First-principles data

α-Ta2C, (10-10) slab, t_film = 5.4 Å / optB86b-vdW / DOS within ~0.2 eV of E_F 0.998 states/eV per atom
Ag, (001) film, about 12 Å thick, with Cu for the outermost Ag / LDA / DOS within ~0.2 eV of E_F 0.284 states/eV per atom
hexagonal VN (P63mc), (11-20) slab, t_film = 7.4 Å / PBEsol / DOS within ~0.2 eV of E_F 0.694 states/eV per atom
C54-TiSi2, (001) slab, t_film = 6.4 Å / PBE / DOS within ~0.2 eV of E_F 0.924 states/eV per atom